DFT results

At the r2SCAN meta-GGA level, CrRh4Ti5 [P4/mmm] shows an average volume per atom of 14.6 Å³ per atom.
According to r2SCAN meta-GGA, Na3O5RbW [C2/m] has an average volume per atom of 15.1 Å³ per atom.